DFT results

| Formula | Space group | Method | Result | experiment |
|---|---|---|---|---|
| CoFe | R-3m | PBEsol | net magnetic moment μ 0.00 μB/atom | CoFe (Pm-3m): saturation moment per atom 2.42 μB (ordered alloy) |
| GdGaO3 | R3c | PBE | volume per atom 11.8 Å³/atom | - |